the transition state for the gas-phase abstraction reaction CoCl2 + CH3 → CoCl + CH3Cl (triplet path) was studied in ωB97X-D3(BJ), where its Co-Cl distance (breaking bond) equals 2.22 Å, its Co-Cl Mayer bond order (breaking bond) equals 0.66, its C-Cl distance (forming bond) equals 2.07 Å and its C-Cl Mayer bond order (forming bond) equals 0.55.